Computed values

Compound; Space group; Theory; Formation enthalpy [eV atom⁻¹]; measured
Hf2NSn MAX phase; -; LDA; -1.27; -
CaPdSi; P21/c, monoclinic; r2SCAN; -0.82; -
CuO4Ru; Cmmm, orthorhombic; vdW-DF-cx; -0.82; -
Al4GeO8; C2/m, monoclinic; r2SCAN; -2.97; -
2H-aluminum nitride; -; r2SCAN; -1.63; formation enthalpy -318 kJ/mol (hexagonal, 298 K)
YHg2Te; Cmcm; r2SCAN+rVV10; -0.86; -
BrMnO2Sr; Cmcm, orthorhombic; r2SCAN+U; -2.45; -
AsMgNa; P4/nmm, tetragonal; r2SCAN; -0.79; -
Ta5W2; R-3m, rhombohedral; r2SCAN; -0.07; -
Cu3SbSe3; P212121, orthorhombic; r2SCAN+rVV10; -0.17; Cu3SbSe3 (Pnma): formation enthalpy -164 kJ/mol, or -0.2428 eV/atom (298 K, EMF)
BaMg2Se3; Immm; r2SCAN+rVV10; -1.75; -
O3SrZn2; Cmc21, orthorhombic; PBE0; -1.96; -